the reaction HCOOH* → CHOH* + O* on Ru(0001) precovered with 1.3 cod per nm² (1.59 nm² cell, cod: 1,5-cyclooctadiene) was studied in rev-vdW-DF2 (remark: this method missed its lab check on clean surfaces' barriers), where its Ea from the adsorbed reactant equals 0.60 eV.